[r2SCAN meta-GGA] Nb2Al (space group Fmmm, #69): bulk resistivity at room temperature = 20.9 micro-ohm cm; vs measured: Nb2Al (P42/mnm): resistivity = 137.9 μΩ cm
[r²SCAN+SOC] Cd4SeTe3 (space group Pm): computed direct gap E_g,dir = 0.711 eV
[DFT (PBEsol)] CaB2SnO6 (space group R-3c): softest optical mode frequency at q = 0 (negative if unstable) = 59.79 cm⁻¹
[r2SCAN meta-GGA] In2GaAs3 (space group Imm2, #44): unit-cell parameter a = 4.209 angstrom, lattice parameter b = 12.64 angstrom, lattice parameter c = 5.970 angstrom, ρ = 5.481 g cm⁻³, average nearest-neighbor distance = 2.520 angstrom